Computed values

- orthorhombic Al6 As3 P2 Sb1 [Pmm2, orthorhombic]: r2SCAN B<sub>0</sub> 76 GPa
- monoclinic F1 I2 K1 Sn1 [P2<sub>1</sub>/m, monoclinic]: rVV10 B<sub>0</sub> 17 GPa
- hexagonal Cr3 Hf2 Ir1 [P6<sub>3</sub>/mmc, hexagonal]: PET-OMat-S (machine-learned potential) B<sub>0</sub> 193 GPa
- orthorhombic Ca3 Se4 Sr1 [Imma, orthorhombic]: PET-OMat-S (machine-learned potential) B<sub>0</sub> 46 GPa
- tetragonal Al5 Rh1 Zr1 [P4/mmm, tetragonal]: PET-MAD-S 1.6 (machine-learned potential) B<sub>0</sub> 107 GPa
- tetragonal Ca2 F2 S1 [I4/mmm, tetragonal]: PET-MAD-S 1.6 (machine-learned potential) B<sub>0</sub> 67 GPa
- orthorhombic Cd1 S1 Te2 Zn2 [Imm2, orthorhombic]: Stillinger-Weber (force field) B<sub>0</sub> 60 GPa
- orthorhombic Au1 In1 Te3 Zr1 [Cmcm, orthorhombic]: PET-OMat-S (machine-learned potential) B<sub>0</sub> 27 GPa
- tetragonal Co2 Fe3 Ni3 [P4mm, tetragonal]: SevenNet-l3i5 (machine-learned potential) B<sub>0</sub> 184 GPa
- hexagonal As1 C2 Ga1 Mn4 [P-6m2, hexagonal]: PBEsol B<sub>0</sub> 198 GPa
- cubic WO<sub>3</sub>: vdW-DF-C09 B<sub>0</sub> 250 GPa; vs experiment: WO3 (P21/c): bulk modulus = 27 GPa
- orthorhombic Ag4 Au3 [Immm, orthorhombic]: MACE-MPA-0 (machine-learned potential) B<sub>0</sub> 100 GPa
- triclinic Nb1 Re1 S4 [P-1, triclinic]: rVV10 B<sub>0</sub> 49 GPa
- LiLuS2 [I41/amd]: PBEsol B<sub>0</sub> 62 GPa
- orthorhombic Cd1 Mg1 O2 [Pmmn, orthorhombic]: MACE-MPA-0 (machine-learned potential) B<sub>0</sub> 132 GPa
- tetragonal Ga4 Mn5 V1 [P4/mmm, tetragonal]: PET-OMat-S (machine-learned potential) B<sub>0</sub> 98 GPa
- rhombohedral Pd1 Pt3 Te8 [R-3, rhombohedral]: PBEsol (remark: doubtful: differences from other cells or methods may come from unequal k-meshes, smearings or other settings) B<sub>0</sub> 103 GPa
- monoclinic Al2 In1 Pd8 [C2/m, monoclinic]: PET-OMat-S (machine-learned potential) B<sub>0</sub> 142 GPa
- tetragonal Au1 Ni1 Sn4 [P4/mmm, tetragonal]: PET-OMat-S (machine-learned potential) B<sub>0</sub> 68 GPa
- tetragonal Al4 Fe5 Ga1 [P4/mmm, tetragonal]: PBEsol B<sub>0</sub> 191 GPa
- tetragonal As3 Cs2 K2 Mg4 Sb1 [I4mm, tetragonal]: HSE06 B<sub>0</sub> 20 GPa
- Pb2TiSnO6 [P4/mmm]: PBEsol+U B<sub>0</sub> 177 GPa
- orthorhombic Cs3 H4 Pd2 Rb1 [Amm2, orthorhombic]: PBEsol B<sub>0</sub> 15 GPa
- orthorhombic Be1 S2 Zn1 [Pmn2<sub>1</sub>, orthorhombic]: PBEsol B<sub>0</sub> 87 GPa